Calculated properties

crystal & space group & case & theory & remark & result \\
\hline
gas-phase reaction Rh(iPr-amd)(cod) → Rh(cod) + iPr-amd & - & cod: 1,5-cyclooctadiene, iPr-amd: N,N'-diisopropylacetamidinato & a collision-limit estimate on r²SCAN-D4//PBE0-D3(BJ) & not checked against measurements & log₁₀ of the upper-bound high-pressure-limit rate coefficient in s⁻¹ at 200 °C -19.4; log₁₀ of the upper-bound high-pressure-limit rate coefficient in s⁻¹ at 300 °C -12.2; log₁₀ of the upper-bound high-pressure-limit rate coefficient in s⁻¹ at 400 °C -7.2 \\
Si$_2$Cl$_6$ on a Si(100)-(2×1) slab whose dimer atoms each carry one Cl & - & intact molecule, surface coverage 0.85 nm^-2 & HSE06-D3//r²SCAN+rVV10 & not checked against measurements & energy of adsorption, negative when adsorption is favorable -0.51 eV \\
low quartz (silica) & - & B-N pair (B$_{\mathrm{Si}}$–N$_{\mathrm{O}}$), charge -1, spin 1/2, about C1 symmetry, nucleus: Si with 3 O at 1.63 Å and 1 N at 1.69 Å, 1.69 Å from the atom with the most spin & r²SCAN on HSE06 geometries & the isotropic part lacks core polarization & ²⁹Si isotropic hyperfine coupling constant 47.3 MHz; ²⁹Si dipolar hyperfine coupling T (A∥ = a$_{iso}$ + 2T) -2.11 MHz \\
SiH$_3$F(a) → SiH$_2$F(a) + H(a) on Ti$_5$Si$_3$(0001)-Si/Ti & - & - & RPBE//rev-vdW-DF2 & the program warned about an electronic state; the saddle has no imaginary mode on a rigid slab; its magnetic state may differ from rev-vdW-DF2's; the barrier may be too low, as DFT didn't follow the whole path; it probably has a faster way to split; the saddle is mainly another motion than the bond's breaking & E$_{TS}$ − E$_{IS}$, with the adsorbed reactant as initial state 0.61 eV \\
Si$_{0.5}$Ge$_{0.5}$(100)-(2×1), with one Cl on each dimer atom & - & etch step (*Ge)2GeCl2 → the surface without it + GeCl2(g) (GeCl2 leaving; once the site has reacted with 1 Cl2), at a site where one Ge atom starts bonded to Cl at 2.14, Cl at 2.25, Ge at 2.43, Ge at 2.53 Å, 1.22 nm² cell & r²SCAN+rVV10 & this method missed its lab check on desorption; includes the strain of a crowded layer; one random arrangement of the alloy & ΔE$_{rxn}$ including desorption of the products 0.80 eV; energy change on desorption of the gaseous product 0.31 eV \\
amorphous InGaZnO_x (In/Ga/Zn molar ratio 1/4/1) & - & O atom (bonded to 1 In and 2 Ga; to 1 In and 3 Ga without the defect; 3.14 Å from the defect) at interstitial H (charge -1; as a hydroxyl; nearest metals Ga at 2.4 Å, Ga at 2.5 Å, Ga at 2.9 Å, In at 3.1 Å and Ga at 3.3 Å) & DFT-r2SCAN & such values missed their lab check; a learned potential made the glass; metals trap two of the electrons, and in HSE06 such forms are almost never as stable as charge +1; the sign means little, as η is near 1 & electric quadrupole coupling constant C_Q of the O-17 nucleus 4.01 MHz; electric field gradient asymmetry parameter 0.90 \\
CHNH$_2$* → NH$_2$* + CH* on Al/Ni-terminated NiAl(110) & - & - & r²SCAN+rVV10//rev-vdW-DF2 & the same calculation in rev-vdW-DF2 missed its lab check & E$_{TS}$ − E$_{IS}$, with the adsorbed reactant as initial state 0.92 eV \\
hydroxylated HfO$_2$ (monoclinic) ($\bar{1}$11), 2.3 terminal + 2.3 bridging OH/nm^2 & - & reaction O-H* + O-Hf(OMe)3* → (O)2Hf(OMe)2* + MeOH (later ligand exchange; following O-H* + Hf(OMe)4 → O-Hf(OMe)3* + MeOH; the grafted Hf is bonded to two O of the surface), slab model with a 1.31 nm² lateral cell & r²SCAN+rVV10 & - & d(H–O) at the TS (bond formed) 1.12 angstrom; d(O–H) at the TS (bond cleaved) 1.38 angstrom; d(Hf–O) at the TS (bond cleaved) 2.20 angstrom; lower bound on the magnitude of the imaginary frequency at the transition state 186 cm^-1 \\
bare Ru(0001) & - & reaction HfCl4 → HfCl3* + Cl* at a full inhibitor layer of 1,2,4-triazole (bound by triazole → C2H3N3*; 3.8 per nm²), less one molecule per cell,, 1.57 nm² cell & optB88-vdW//r²SCAN+rVV10 & not checked against measurements; an unconfirmed saddle; the inhibitors move aside, over an unknown barrier & transition-state energy relative to the separated reactants -2.55 eV; change in transition-state energy due to the inhibitor (inhibited − uninhibited, most favorable site on each) -0.31 eV \\
amorphous ternary oxide containing indium and zinc in a mole ratio of 1 to 1 & - & O atom (bonded to 3 In at 2.04 to 2.12 Å), quenched sample no. 1, free of defects & r²SCAN with semicore states & such values missed their lab check; a learned potential made the glass & electric quadrupole coupling constant C_Q of the O-17 nucleus 4.17 MHz \\
P42/nmc tetragonal Hf$_{0.5}$Zr$_{0.5}$O$_2$, Co on 3.12% of cation sites, compensating O vacancies on 1.56% of O sites & - & fully relaxed, single Zr$_{16}$Hf$_{15}$CoO$_{63}$ SQS & r²SCAN+rVV10 & - & average Bader charge of Co 1.36 e; average Bader charge of Hf 2.73 e; average Bader charge of Zr 2.70 e; average Bader charge of O -1.36 e \\
amorphous InGaZnO$_4$ & - & Zn atom (bonded to 4 O; 3.51 Å from the defect) at interstitial H (charge -1; as a hydroxyl; nearest metals Ga at 2.4 Å, Zn at 2.6 Å, In at 2.8 Å, Ga at 3.1 Å and Zn at 3.3 Å) & DFT-r2SCAN & not checked against measurements; a learned potential made the glass; metals trap two of the electrons, and in HSE06 such forms are almost never as stable as charge +1; includes a lasting rearrangement of the glass; without the cell's charged background, about 0.2 eV higher per unit of positive charge; with the core hole its sign may differ & initial-state contribution to the Zn 1s binding energy shift from the average over Zn atoms in the defect-free film 0.24 eV; initial-state Zn 1s core-level shift (CLS) from the same atom's binding energy in the pristine structure 0.03 eV \\
reaction Al(EtCp)(CH3)2* → Al(EtCp)(CH3)* + CH3* on Al/Ir-terminated IrAl(110) & - & - & r²SCAN+rVV10//rev-vdW-DF2 & this method puts whole depositions too far uphill & ΔE of reaction with adsorbates at infinite separation -0.24 eV \\
TiN (100), bare & - & reaction [C4H9S]* + Hf(NMe2)4 → NMe2* + [C4H9S]Hf(NMe2)3 (Hf(NMe2)4 = tetrakis(dimethylamido)hafnium) at a full inhibitor layer of butanethiol (bound by BuSH → C4H9S* + ½ H2; 5.6 per nm²), 1.78 nm² of surface per supercell & rev-vdW-DF2//r²SCAN+rVV10 & not checked against measurements; from a constrained structure, not a true saddle; its electronic state is in doubt; the reference layer relaxed to a lower form & surface reaction barrier starting from the adsorbed state 7.21 eV \\
β-Si$_3$N$_4$(0001) surface terminated with 6.0 NH$_2$ and 6.0 NH per nm² & - & band of the symmetric N-H stretch of weakly hydrogen-bonded NH2 bonded to Si (7 modes per cell) at the reacting site before the step N-H* + MoF6 → N-MoF5* + HF, computational cell 1.5 nm² in area & r²SCAN+rVV10 & not checked against measurements & infrared intensity I$_⊥$ (per cell, field perpendicular to the surface plane) 0.0 km/mol \\
wurtzite aluminum nitride & P6$_3$mc & Sn at the Al position, defect charge -1, conc. 1E20 cm-3, w/o free-carrier scattering, directional avg. & PBEsol (partly with r²SCAN force constants) + T-matrix and Boltzmann transport & the same calculation in r2SCAN missed its lab check on dopants that give free carriers; the defect's scattering is probably a little low & κ$_{lat}$(200 K) 106 W/mK; κ$_{lat}$(400 K) 74.2 W/mK; κ$_{lat}$(600 K) 57.4 W/mK \\
MoO(HCl)N adsorbed on Mo/N-terminated β-Mo2N(001) & - & - & rev-vdW-DF2 & this method missed its lab check; some starts fell apart, so it may be short-lived & ΔE$_f$ (vs. Mo(s), HCl(g), NH$_3$(g), H$_2$O(g), H$_2$(g)) -0.92 eV \\
gas-phase reaction C6H5NH2 + cyclo[CH2SiH2CH2SiH2] → C6H5NHSiH2CH2SiH2CH3 & - & second reactant: a molecular model of a carbosilane ring of two Si; surface modeled: a low-k organosilicate & ωB97M-V//ωB97X-D3(BJ) & not checked against measurements & H(TS) − H(separated reactants) at 298 K on the singlet (S = 0) surface 135.4 kJ mol⁻¹ \\
Cu impurity at the Σ5 (310)[001] symmetric tilt grain boundary in face-centered cubic Al & - & Γ = 1/1.01 atoms/nm² & RPBE & the same calculation in r2SCAN missed its lab check & lowest segregation energy, referenced to a substitutional site in bulk Al (negative values favour segregation) -0.35 eV \\
MgO (magnesium oxide) & Fm$\bar{3}$m & Nb at the Mg position, q = +3, defect density 1×10²⁰ cm⁻³, without phonon-carrier scattering & r²SCAN + T-matrix and Boltzmann transport & this method missed its lab check on dopants that give free carriers; the defect's scattering is probably a little low & κ$_{lat}$ at 300 K with the defect modeled as a pure force-constant perturbation 42.8 W/mK \\
amorphous Ga$_2$O$_3$ & - & O atom (bonded to 3 Ga; 2.46 Å from the defect) at an O vacancy holding one H (charge -1; as H on metal; the missing O was bonded to 4 Ga; nearest metals Ga at 1.9 Å, Ga at 2.1 Å, Ga at 2.2 Å, Ga at 2.3 Å and Ga at 3.2 Å) & DFT-r2SCAN & not checked against measurements; a learned potential made the glass; metals trap two of the electrons, and in HSE06 such forms are almost never as stable as charge +1; without the cell's charged background, about 0.2 eV higher per unit of positive charge; with the core hole its sign may differ & initial-state contribution to the O 1s binding energy shift from the average over O atoms in the defect-free film -0.31 eV; initial-state O 1s core-level shift (CLS) from the same atom's binding energy in the pristine structure -0.63 eV \\
anatase-phase TiO$_2$ in which silicon replaces 1 of the titanium atoms in 8 formula units & - & (001) epitaxial film at a biaxial misfit strain of +2%, P$\bar{4}$2m phase & DFT-PBEsol & not checked against measurements & energy cost of straining the stress-free cell 24.8 meV per formula unit; ⟨σ$_∥$⟩ (tension positive) 6.0 GPa \\
amorphous ternary oxide containing gallium and zinc in a mole ratio of 1 to 1 & - & Zn atom (with a share of the trapped electrons; neighbours O at 1.99, 2.00 and 2.08 Å; nearest metal Ga at 2.39 Å; 1.59 Å from the defect) at an O vacancy (charge 0; the missing O was bonded to 1 Ga and 2 Zn; nearest metals Ga at 1.4 Å, Zn at 1.6 Å, Zn at 2.2 Å, Ga at 3.1 Å and Ga at 3.5 Å) & r²SCAN ΔSCF & not checked against measurements; a learned potential made the glass & Zn 2p XPS binding energy shift vs. the mean over Zn atoms in the defect-free film -0.22 eV \\
silicon-rich a-SiN:H ([H] = 13 at.%, cell composition Si$_{52}$N$_{56}$H$_{16}$) & - & reaction Si-N + H2 → Si-H + H-N of one molecule with one Si-N bond, at one 1.79 Å bond picked for a low product, with the attacked Si bonded to 3 N and 1 Si, and the leaving N to 3 Si at angles of 111° and 128° to the bond & PBE0-D3(BJ) on r²SCAN+rVV10 geometries & the same calculation in r2SCAN+rVV10 missed its lab check on reaction energies; the glass is a bond-switching model & overall reaction energy from the free gas molecule and guest-free glass to the product (negative if downhill) -0.95 eV \\
Si-N cleavage reaction in silicon nitride wet etching by aqueous HF$_2$⁻ (model cluster Si(OH)F$_2$-NHSiH$_3$) & - & extra explicit waters: 3, etchant: 1 M, mechanism: associative & ωB97M-V/SMD//B3LYP-D4 & this method missed its lab check; no saddle was found, so a constrained structure stands in for it; in ωB97M-V/SMD it lies below a neighboring minimum, so is no barrier from that side & free energy of the third transition state (Si-N bond breaking) with respect to the isolated reactants at 25 °C -10.6 kJ mol⁻¹ \\
hydrogenated amorphous silicon carbonitride (SiCN:H) with 39% H (modelled as Si36N22C28H54) & - & reaction Si-H + H2 → Si-H + H2 of one molecule with one Si-H bond, at one 1.48 Å bond picked for a low transition state, with the attacked Si bonded to 1 H and 3 C, and the leaving H to 1 Si, before the molecule comes & r²SCAN+rVV10 & the glass is a bond-switching model & atoms-in-molecules (AIM) charge on the Si undergoing attack 2.70 e; q$_{Bader}$(leaving H) -0.68 e \\
Ta(110) + 0.8 Cl nm⁻² (terrace) & - & etch step *TaCl4 + *Cl → TaCl5(g) (the Ta is an adatom, and takes Cl from the terrace), periodic surface cell, 1.23 nm² in area & rev-vdW-DF2//r²SCAN+rVV10 & not checked against measurements; its electronic state is in doubt & product desorption energy, starting from its lowest-energy adsorption mode found 4.74 eV \\
coincidence interface of tetragonal WSi2(110) with Ti-terminated TiN(111) & - & periodic interface cell with 4:9 surface cells, 0.2° between the lattices, TiN strain 1.2% × 0.4% & DFT-PBEsol & the same calculation in r2SCAN missed its lab check; an idealized interface; its electronic or magnetic state is unsure & thermodynamic work of adhesion 4.66 J m⁻² \\
a Si dangling bond (backed by three C) with added H near the interface of SiO2 on 4H-SiC(11-20) & - & 0.8 Å into the 4H-SiC from interface 1 & DFT-r2SCAN & one site in one model; shallow levels aren't counted; a lower structure may be missing & most stable charge state from the VBM to the CBM of 4H-SiC 0.00 e \\
amorphous InGaZnO_x (In/Ga/Zn molar ratio 1/2/1) & - & Zn atom (bonded to 4 O; 3.90 Å from the defect) at an O vacancy holding one H (charge +1; as H on metal; the missing O was bonded to 1 In, 2 Ga and 1 Zn; nearest metals Ga at 1.8 Å, Ga at 2.1 Å, In at 2.2 Å, Zn at 2.4 Å and Zn at 3.6 Å) & DFT-r2SCAN & such values missed their lab check; a learned potential made the glass & ⁶⁷Zn quadrupole coupling C_Q (eQV_zz/h) -22.1 MHz; electric field gradient asymmetry parameter 0.82 \\
the aqueous oxidation of the Si-Si bond of Si(SiH3)F2-SiH3 (a cluster model of silicon) by HO2⁻ & - & 3 further explicit waters, etchant at 1 mol/L, multistep oxidation & DLPNO-CCSD(T)/CBS//B3LYP-D4 plus ωB97M-V/SMD solvation & this method missed its lab check & Gibbs energy of the fourth transition state relative to the separated reactants (Si-O forms, Si-Si breaks, O-O breaks and H transfer, 25 °C) -23.3 kJ/mol; product-complex free energy at 25 °C, referenced to the free reactants -600.2 kJ mol⁻¹ \\
gas-phase reaction Fe(guan)3 → Fe(guan)2 + guan & - & guan: N,N'-diisopropyl-2-dimethylamidoguanidinato & ωB97M-V//PBE0-D3(BJ) & not checked against measurements; a ground state's spin is unsure & bond dissociation energy at 298 K (as an enthalpy) 170.6 kJ mol⁻¹; Gibbs free energy of reaction at 298 K and 1 bar 91 kJ mol⁻¹; Gibbs free energy of reaction at 500 K and 1 bar 39 kJ mol⁻¹; Gibbs free energy of reaction at 700 K and 1 bar -11 kJ mol⁻¹ \\